{"compound": "Al5InGa2Sb2As6", "space_group": "No. 6", "method": "HSEsol", "computed direct band gap [eV]": 1.373}
{"compound": "PbSi5N8", "space_group": "No. 216", "method": "DFT-PBEsol", "computed direct band gap [eV]": 2.376}
{"compound": "Ba2ZrTiO6", "space_group": "Fm-3m", "method": "hybrid DFT (HSE06)", "computed direct band gap [eV]": 3.746}
{"compound": "ZrSnSe4", "space_group": "P-3m1", "method": "PBE+D3(BJ)", "remark": "doubtful: the gap is so narrow that the bands may be crossed or inverted", "computed direct band gap [eV]": 0.883}